Computed values

SevenNet-l3i5 (machine-learned potential) predicts that monoclinic HfZr2Pt2NiAl3 [Cm] has a bulk modulus of 145 GPa.
GFN1-xTB (tight binding) gives orthorhombic Si5Ge4Sn [Imm2] a bulk modulus of 76 GPa.